Computed values

When the (100) surface plane of Ca2Cu2Ga (C2/c) (13.7 Å film) is calculated with HSE12s (remark: doubtful: it includes the strain energy of another functional's geometry), the surface energy σ is 0.68 J m-2.
When the (10-10) surface plane of Rb2NaIrBr6 (P-3m1) (12.7 Å film) is calculated with PET-OMAD-S (machine-learned potential), the surface energy σ is 0.08 J m-2.
We ran rev-vdW-DF2 on the (110) surface of BaCuAs (I41md) (6.2 Å film) (remark: doubtful: it includes the strain energy of another functional's geometry) and found that its surface energy σ is 0.69 J m-2.
We ran HISS on the (100) surface plane of Sc4CNO2 (I4/mmm) (9.0 Å film) (remark: doubtful: it includes the strain energy of another functional's geometry) and found that its surface energy σ is 1.22 J m-2.
When the (11-20) surface of BaAgZn2 (R3m) (4.5 Å film) is calculated with HISS (remark: doubtful: it includes the strain energy of another functional's geometry), the surface energy σ is 0.64 J m-2.
When the (010) surface plane of Hg3ZnS4 (Cm) (10.1 Å film) is calculated with GGA-PBEsol, the surface energy σ is 0.28 J m-2.
When the (110) surface of Ti5Ni3 (P4/mmm) (8.4 Å film) is calculated with DFT-LDA (remark: doubtful: it includes the strain energy of another functional's geometry), the surface energy σ is 2.17 J m-2.
We ran HSE06 hybrid DFT on the (010) surface of Cs4RuO4 (C2/m) (13.2 Å film) and found that its surface energy σ is 0.37 J m-2.
We ran r2SCAN meta-GGA on the (110) surface of Co3CuAl4 (P4/mmm) (10.0 Å film) and found that its surface energy σ is 2.15 J m-2.
When the (110) surface plane of ScAgZn2 (F-43m) (4.5 Å film) is calculated with r2SCAN meta-GGA, the surface energy σ is 1.15 J m-2.
We ran HSEsol on the (100) surface plane of Ag4Al5 (P-1) (8.1 Å film) (remark: doubtful: it includes the strain energy of another functional's geometry) and found that its surface energy σ is 1.09 J m-2.
We ran r2SCAN meta-GGA on the (100) surface of Nb7Ru (I4/mmm) (9.1 Å film) and found that its surface energy σ is 2.39 J m-2.
When the (010) surface plane of Sc6Ge2PTe3 (C2/m) (11.8 Å film) is calculated with HSE06 hybrid DFT (remark: doubtful: it includes the strain energy of another functional's geometry), the surface energy σ is 1.26 J m-2.
We ran HSEsol on the (110) surface plane of Sc4Ni5Zn (P4/mmm) (8.8 Å film) (remark: doubtful: it includes the strain energy of another functional's geometry) and found that its surface energy σ is 1.42 J m-2.
When the (010) surface plane of In2Al3P4Sb (Cm) (4.1 Å film) is calculated with PET-OMat-S (machine-learned potential), the surface energy σ is 0.50 J m-2.
When the (110) surface plane of Y3AgCu2 (P4/mmm) (4.9 Å film) is calculated with MACE-MPA-0 (machine-learned potential), the surface energy σ is 0.87 J m-2.